DFT results

At the MACE-MPA-0 (machine-learned potential) level, a Si-for-Ge substitution (Si_{Ge}) in C11b molybdenum digermanide (on 1 of 18 sublattice sites) shows a substitution energy E_sub of -0.41 eV.
At the PBEsol level, a Sc-for-Mg substitution (Sc_{Mg}) in magnesium tetraboride in Pnma, #62 (on 1 of 8 sublattice sites) shows a substitution energy E_sub of -0.89 eV.
At the r²SCAN level, a Pt-for-Ni substitution (Pt_{Ni}) in Mg₂Ni₃B in R-3m, #166 (on 1 of 12 sublattice sites) shows a substitution energy E_sub of -0.94 eV.
According to r2SCAN+D3(BJ), a Zr-for-Mg substitution (Zr_{Mg}) in magnesium aluminate in Cmcm, #63 (on 1 of 6 sublattice sites) (remark: doubtful: it includes the strain energy of another functional's geometry) has a substitution energy E_sub of 4.47 eV.
According to SOGGA11, Bi substituting for Ge in Ni5CuGe2 in Pbam (1 in 8) (remark: doubtful: it includes the strain energy of another functional's geometry) has a substitution energy E_sub of 1.34 eV.
According to PET-OMat-S (machine-learned potential), a Rh-for-Cu substitution (Rh_{Cu}) in chalcopyrite copper gallium sulfide in I-42d, #122 (on 1 of 8 sublattice sites) has a substitution energy E_sub of 1.67 eV.
At the r2SCAN+D3(BJ)-ATM level, La substituting for Ba in BaPtCu in P-6m2 (1 in 8) shows a substitution energy E_sub of -0.68 eV.
At the r2SCAN+rVV10 level, Mn substituting for Ni in FeNiSe4 in C2/m (1 in 6) shows a substitution energy E_sub of -0.91 eV.
According to PBEsol, a Zn-for-Ge substitution (Zn_{Ge}) in β-germanium nitride in P6₃/m, #176 (on 1 of 18 sublattice sites) has a substitution energy E_sub of 3.43 eV.
According to r²SCAN, P substituting for N (next to 5 Ta) in Ta5MoN6 in P31m (1 in 18) has a substitution energy E_sub of 4.22 eV.
At the PBEsol level, a Si-for-Ga substitution (Si_{Ga}) (site 5 of 6) in Ga₆AlSb₇ in P1, #1 (on 1 of 12 sublattice sites) (remark: doubtful) shows a substitution energy E_sub of 1.03 eV.
At the HSE06 level, a F-for-B substitution (F_{B}) in dichromium boride in I4/mcm, #140 (on 1 of 8 sublattice sites) shows a substitution energy E_sub of 4.49 eV.